splitting of chemisorbed SiHI3 into adsorbed SiHI2 and an iodine adatom on Si-terminated NiSi2(111)
functional: harmonic transition-state theory on optB88-vdW//rev-vdW-DF2
remark: the same calculation in rev-vdW-DF2 missed its lab check on barriers; the saddle is mainly another motion than the bond's breaking
log10 of the forward rate constant in s⁻¹ (200 °C): 9.7
log10 of the forward rate constant in s⁻¹ (300 °C): 10.3
log10 of the forward rate constant in s⁻¹ (400 °C): 10.7
log10 of the backward rate constant in s⁻¹ (300 °C, per site at unit coverages): 0.1
log10 of the reaction probability per collision from the gas (300 °C): -0.4

Me2NNH2 adsorbed on α-cristobalite SiO2(101) with 4.9 single silanols per nm², coverage 0.61 per nm², intact
functional: r2SCAN+rVV10
net Bader charge on the adsorbate: 0.13 e
vacuum level shift on adsorption: -0.82 eV

bare CoSi2(111), ending in a Si-Co-Si trilayer, Si atom (in SiH3; bonded to 3 H, and to Co and Si of the surface) of reacted Si2H6 (split into SiH3 (on Co) and SiH3 (on Co and Si)), coverage 0.91 per nm²
functional: PBEsol ΔSCF on r2SCAN+rVV10 geometries
remark: its lab check passed, but had no case like this; other products may be lower
core-level Si 2p3/2 binding energy (from the Fermi level, calibrated to one measured line): 99.95 eV
core-level Si 2p3/2 binding-energy shift (relative to the substrate's own line): 0.38 eV

clean (110) face of InP, reaction Zn(CH3)2(g) → ZnCH3* + CH3* (dissociative adsorption; ZnCH3 goes to the P atom and CH3 to the In atom) at two top atoms that surface each other across a trough (bare In and bare P), 1.47 nm² cell
functional: r2SCAN+rVV10
zero-point correction to the activation barrier (from the adsorbed state): 0.00 eV
zero-point correction to the transition-state energy (relative to the separated reactants): 0.01 eV
zero-point correction to the adsorption energy before reaction: 0.01 eV
zero-point correction to the reaction energy (from the separated reactants to the product): 0.04 eV

tetragonal (P42/nmc) Hf0.5Zr0.5O2:Ga,F with Ga at a cation-site fraction of 3.12% and F at an anion-site fraction of 1.56%, stress-free, one quasi-random Zr16Hf15GaO63F cell
functional: r2SCAN+rVV10
remark: not checked against measurements
shortest edge of the pseudocubic cell: 5.063 Å
middle edge of the pseudocubic cell: 5.064 Å
longest edge of the pseudocubic cell: 5.198 Å

α-Al2O3(0001), hydroxylated, 15.3 bridging OH groups/nm², reaction O-H* + O-GaEt2* → (O)2GaEt* + C2H6 (later ligand exchange; following O-H* + GaEt3 → O-GaEt2* + C2H6; the grafted Ga is bonded to one O and one OH of the surface), 1.37 nm² cell
functional: r2SCAN+rVV10
Bader charge of the reacting Ga atom at the transition state: 1.63 e
Bader charge of the reacting C atom at the transition state: -0.43 e

cyclo[CH(SiH)CHCHCHCH]* → cyclo[CH(Si)CHCHCHCH]* + H* on the Sc/Si-terminated ScSi(010) surface (axes c < a < b)
functional: r2SCAN+rVV10//rev-vdW-DF2
remark: not checked against measurements; the program warned about an electronic state
reaction energy (each species adsorbed separately): -0.17 eV

one Bi atom on free-standing monolayer 1H-WSe2 with two neighbouring Se vacancies in the upper face
functional: r2SCAN+rVV10
remark: not checked against measurements
barrier to pass through the sheet from where it lands (from above): 6.68 eV
barrier to pass through the sheet from where it lands (from below): 4.01 eV

clean Si(001)-(2×1) with rebonded SB steps, reaction H2O(g) → OH* + H* (dissociative adsorption) at two neighbouring rebonded atoms at a step's foot (bare Si and bare Si), 4.73 nm² cell
functional: RPBE//r2SCAN+rVV10
remark: r2SCAN+rVV10 missed its lab check on barriers; the steps were kept buckled, though a level form with spins is lower in some methods
activation barrier (from the adsorbed state): 0.16 eV
transition-state energy (relative to the separated reactants): -0.31 eV

rock-salt ScBi (space group Fm-3m, cubic), r2SCAN structure
functional: r2SCAN + Boltzmann transport with a constant mean free path
remark: not checked against measurements; without dispersion, so weakly bound layers or chains may lie too far apart
transverse orbital magnetoresistance Δρ/ρ (averaged over three axes, with field times mean free path at 100 T nm): 1.3 %
transverse orbital magnetoresistance Δρ/ρ (averaged over three axes, with field times mean free path at 1000 T nm): 75 %
longitudinal orbital magnetoresistance Δρ/ρ (averaged over three axes, with field times mean free path at 100 T nm): 0.096 %
longitudinal orbital magnetoresistance Δρ/ρ (averaged over three axes, with field times mean free path at 1000 T nm): 1.7 %

regular O atom near the a-HfO2/a-In3GaZn2O8 interface, 3.4 Å into the amorphous HfO2 from interface 2, total charge +1, reaction: O-H → H on another O, sought towards the channel's middle
functional: r2SCAN
remark: one path at one site in one model; the products have a lower arrangement; only H's modes are counted; not checked against measurements
zero-point correction to the forward barrier (with hydrogen): -0.141 eV
zero-point correction to the forward barrier (with deuterium): -0.100 eV
zero-point correction to the reverse barrier (with hydrogen): -0.130 eV
zero-point correction to the reverse barrier (with deuterium): -0.092 eV
zero-point correction to the reaction energy (with hydrogen): -0.011 eV
zero-point correction to the reaction energy (with deuterium): -0.008 eV

gas-phase CClI fragmenting into CCl and atomic iodine
functional: ωB97M-V//ωB97X-D3(BJ)
remark: not checked against measurements
bond dissociation energy at 0 K: 1.83 eV

C1 W1 (space group P-6m2, hexagonal), sulfur atoms randomly occupying carbon lattice sites, 11.8 per 100 lattice sites, or 24% of the C sites
functional: PBEsol
shortest distance from S to the nearest S: 2.78 Å
shortest distance from S to the nearest C: 2.81 Å
shortest distance from S to the nearest W: 2.25 Å
shortest distance from C to the nearest C: 2.82 Å
shortest distance from C to the nearest W: 2.10 Å
shortest distance from W to the nearest W: 2.70 Å

unmodified TiN (100) surface, ordered monolayer of the amine C8H19N (R-NH2 → RNH2*, R = octyl), 4.48 molecules per nm², 2 per cell
functional: BEEF-vdW on rev-vdW-DF2 geometries
remark: this kind of calculation missed its lab check; such changes were mostly too negative
change in work function on coating: -1.14 eV

InGaZnO4 with an amorphous structure, Zn atom (bonded to 4 O; 3.52 Å from the defect) at an O vacancy (charge +2; the missing O was bonded to 2 In and 2 Zn; nearest metals Zn at 2.2 Å, In at 2.4 Å, In at 2.4 Å, Ga at 3.0 Å and Zn at 3.5 Å)
functional: HSE06 on r2SCAN geometries
remark: such values missed their lab check; a learned potential made the glass; includes a lasting rearrangement of the glass
quadrupole coupling C_Q of ⁶⁷Zn: 15.1 MHz

the gas-phase dissociative ionization e⁻ + SiHFClBr → SiFClBr + H⁺ + 2 e⁻
functional: PBE0-D3(BJ)//ωB97X-D3(BJ)
remark: not checked against measurements
thermochemical threshold energy at 0 K: 17.37 eV